Crystal & Space group & System & Functional & Remark & Result \\
\hline
cubic C & Fd-3m, #227 & Cr on a lattice site (CrC), charge q = 0, 2S = 2, n_def = 1×10²⁰ cm⁻³ & HSE06 (partly with r2SCAN force constants) + T-matrix and Boltzmann transport & the same calculation in r2SCAN missed its lab check; leaves out scattering by the defect's spin or reorientation; from a small supercell, whose images affect the defect strongly & average rate of phonon scattering by defects at 4 THz from bond-stiffness changes alone 0.47 ns⁻¹; average rate of phonon scattering by defects at 6 THz from bond-stiffness changes alone 2.8 ns⁻¹; average rate of phonon scattering by defects at 8 THz from bond-stiffness changes alone 12 ns⁻¹; average rate of phonon scattering by defects at 12 THz from bond-stiffness changes alone 340 ns⁻¹; average rate of phonon scattering by defects at 16 THz from bond-stiffness changes alone 160 ns⁻¹; average rate of phonon scattering by defects at 24 THz from bond-stiffness changes alone 110 ns⁻¹ \\
hydrogenated amorphous silicon carbonitride (SiCN:H) with 21% H (modelled as Si46N32C26H28) & - & reaction Si-N + H2O → Si-OH + H-N of one molecule with one Si-N bond, at one 1.79 Å bond picked as typical, with the attacked Si bonded to 3 N and 1 C, and the leaving N to 3 Si at angles of 116° and 120° to the bond & r2SCAN+rVV10 & the glass is a bond-switching model; this glass's gap and easiest reactions may be those of defects; the attacked bond doesn't fully break; a higher saddle may lie on the way & calculated Γ-point band gap of the cell at the transition state 3.21 eV \\
periodic anatase TiO2/GeO2 (100) heterostructure & - & sublayers of 1 and 1 cation planes, respectively, stress-free P21/m structure & PBEsol & not checked against measurements & ω_min of the optical phonons at Γ (24-atom cell, nonanalytic term excluded) 69 cm^-1; maximum zone-center optical frequency ω_max for the 24-atom cell excluding LO-TO splitting 812 cm^-1 \\
amorphous In-Ga-Zn oxide (In:Ga:Zn = 2:1:3) & - & Zn atom (bonded to 4 O; 3.62 Å from the defect) at an O vacancy holding two H (charge 0; as two H on metals; the missing O was bonded to 1 In and 2 Zn; nearest metals Zn at 2.2 Å, In at 2.2 Å, Zn at 2.4 Å, In at 2.9 Å and Zn at 3.2 Å) & HSE06 on r2SCAN geometries & such values missed their lab check; a learned potential made the glass & ⁶⁷Zn quadrupole coupling constant (C_Q) 20.5 MHz \\
O vacancy near the interfaces of HfO2 over SiO2 on Si(001) & - & 0.3 Å into the Si from interface 1, the upper (001) face of Si against SiO2, total charge 0, reaction: among the atoms of Si-Si + HCl, a step that breaks Si-Si, Hf-Cl and O-H and forms Si-H, Si-Cl and Si-H & RPBE & one path at one site in one model; a more direct path may be much lower; an end point may not be fully relaxed; more than one step, with one saddle converged; not checked against measurements & ΔETS vs. neutral site + HCl(g) 1.51 eV \\
Si3H8 on the Ni/Si-terminated (111) surface of NiSi & - & - & optB88-vdW//rev-vdW-DF2 & the same calculation in rev-vdW-DF2 missed its lab check on binding energies; some starts fell apart, so it may be short-lived & adsorption free energy in the harmonic approximation at 200 °C and 10 Pa 0.56 eV; adsorption free energy in the harmonic approximation at 300 °C and 10 Pa 0.80 eV; adsorption free energy in the harmonic approximation at 400 °C and 10 Pa 1.05 eV \\
Si(100)-(2×1):H with one H per dimer atom & - & reaction Si-H* + MoO2Cl2 → Si-MoO2Cl* + HCl at a full inhibitor layer of butylphosphonic acid (bound by BuPO3H2 + H* → PC4H10O3* + H2; 5.1 per nm²), in-plane cell area 1.18 nm², pressure of the gas 10 Pa & transition-state theory on HSE06-D3(BJ)//r2SCAN+rVV10 & not checked against measurements; from a constrained structure, not a true saddle; other bonds change too; the final products' energy is unknown; with estimated vibrations & log₁₀ of the net reaction rate per surface site (s⁻¹) at 250 °C, side reactions ignored -37.9; log₁₀ of the net reaction rate per surface site (s⁻¹) at 400 °C, side reactions ignored -29.4; log₁₀ of the net reaction rate per surface site (s⁻¹) at 550 °C, side reactions ignored -23.9 \\
reaction MoO2I2(g) + 3/2 Si2H6(g) → Mo(s) + SiI2(g) + 2 SiO(g) + 9/2 H2(g) & - & - & optB88-vdW//rev-vdW-DF2 & this method missed its lab check, putting depositions too far uphill & ΔE_elec of reaction 3.04 eV; Gibbs free energy of reaction at 200 °C and 1 bar partial pressure of each gas -0.16 eV; Gibbs free energy of reaction at 300 °C and 1 bar partial pressure of each gas -0.77 eV; Gibbs free energy of reaction at 400 °C and 1 bar partial pressure of each gas -1.38 eV \\
the gas-phase dissociative electron attachment e⁻ + ZnMeEt → ZnEt⁻ + CH3 & - & - & ωB97M-V//ωB97X-D3(BJ) & not checked against measurements & 0 K thermochemical limit for the reaction 2.34 eV \\
OH-terminated disordered RuO2 layer on Ru(0001) at 3.8 OH/nm², modelling native ruthenium oxide & - & reaction O-H* + Ru(tmm)(CO)3 → O-Ru(CO)3(tmm·H)* (Ru(tmm)(CO)3 = tricarbonyl(trimethylenemethane)ruthenium) at a full inhibitor layer of (dimethylamino)trimethylsilane (bound by SiMe3(NMe2) + H* → SiC3H9* + C2H7N; 2.5 per nm²), in-plane cell area 1.57 nm², pressure of the gas 10 Pa & transition-state theory on optB88-vdW//r2SCAN+rVV10 & not checked against measurements; a surface atom is drawn up, over an unknown barrier; from a constrained structure, not a true saddle; its electronic state is in doubt; one patch of a glass that a learned potential made; the product can fall back, so it assumes a further step that takes 1 s; the true top may be higher; with estimated vibrations & log₁₀ of the net reaction rate per surface site (s⁻¹) at 150 °C, side reactions ignored -22.1; log₁₀ of the net reaction rate per surface site (s⁻¹) at 250 °C, side reactions ignored -20.6; log₁₀ of the net reaction rate per surface site (s⁻¹) at 350 °C, side reactions ignored -19.5 \\
monoclinic Ga2O3 & - & C substituting for O (CO), charge +1, spin 1/2, on the O site with 3 Ga at a mean 1.87 Å, about Cs symmetry, nucleus: O with 3 Ga at 1.84 to 1.96 Å, 3.2 Å from the atom with the most spin, mean of 2 alike & HSE06 & this charge is never the stable one & ¹⁷O A-tensor eigenvalue of smallest magnitude -0.21 MHz; oxygen-17 hyperfine interaction tensor eigenvalue with the middle absolute value -0.44 MHz; ¹⁷O HFC principal value Aii (greatest in magnitude) -14.4 MHz; core contribution to the ¹⁷O Fermi contact term 3.69 MHz \\
Cu2Al3 & P-3m1 & 0.2 at.% excess Al & r2SCAN + dilute-defect thermodynamics & this method missed its lab check on diffusion in compounds; a lower path may exist & apparent activation energy for diffusion parallel to c by the Cu vacancy mechanism at 300 °C, formation and migration energies combined 2.22 eV; apparent c-axis diffusion activation energy at 300 °C, Al antisite–vacancy complex mechanism, formation plus migration 3.01 eV; apparent c-axis diffusion activation energy at 300 °C, Cu antisite–vacancy complex mechanism, formation plus migration 1.94 eV; Q_eff for c-axis diffusion via divacancies at 300 °C, E_f + Em 1.48 eV; c-axis effective activation energy for diffusion mediated by Cu interstitials at 300 °C, E_f + Em 2.45 eV \\